Crystal & Space group & Theory & Result \\
\hline
tetragonal La$_{2}$Pt$_{4}$Ga$_{3}$Sn & P$\bar{4}$m2, No. 115 & r²SCAN & states at the Fermi level per eV per atom of its element (La 5d) 0.67; states at the Fermi level per eV per atom of its element (La 4f) 0.078; states at the Fermi level per eV per atom of its element (Pt 5d) 0.28; states at the Fermi level per eV per atom of its element (Ga 4s) 0.061; states at the Fermi level per eV per atom of its element (Ga 4p) 0.46; states at the Fermi level per eV per atom of its element (Sn 5s) 0.017 \\
orthorhombic Zr & Ibam, No. 72 & r²SCAN & states at the Fermi level per eV per atom of its element (Zr 4d) 0.92 \\